DFT results

Task: estimate the r2SCAN+rVV10 result for MgNi4S5 (No. 20).
Answer: volume 14.6 Å³ per atom

Task: estimate the r²SCAN result for InThMo2N5 (No. 143).
Answer: volume 12.7 Å³ per atom